Calculated properties

Q: What does transition-state theory on RPBE//r2SCAN+rVV10 give for the etch step H(g) → H (on the site's own Si), with the surface's Si-C parted (the first reaction of H• near the Si-O back bond of (*CH2)2(*O)SiF; CH2 in place of two of the site's O neighbours) on low-cristobalite SiO2(101) carrying 4.9 single silanol (≡Si–OH) sites per nm² (1.63 nm² surface cell) (remark: r2SCAN+rVV10 missed its lab check on barriers; another bond may react more easily; semilocal DFT tends to lower or remove radicals' barriers)?
A: The log10 of the rate of crossing the barrier in s⁻¹ (from the gas at 1 Torr, per free site, 25 °C) is -8.6, the log10 of the rate of crossing the barrier in s⁻¹ (from the gas at 1 Torr, per free site, 250 °C) is -2.9 and the log10 of the rate of crossing the barrier in s⁻¹ (from the gas at 1 Torr, per free site, 600 °C) is 0.2.

Task: estimate the HSE06 ΔSCF on r2SCAN+rVV10 geometries result for a surface Hf atom (bonded to 6 O, and to O of the adsorbate; 0.8 Å below the adsorbate-free surface's top heavy atom) beside adsorbed atomic O on clean monoclinic HfO2(-111) slab (surface concentration Γ = 0.76 nm⁻²) (remark: its lab check passed, but had no case like this; its calibration, in a metal, may not carry over; less sure for a transition metal in a compound).
Answer: core-level Hf 4f7/2 binding energy (from the vacuum level of the adsorbate-free surface, calibrated to one measured line) 21.46 eV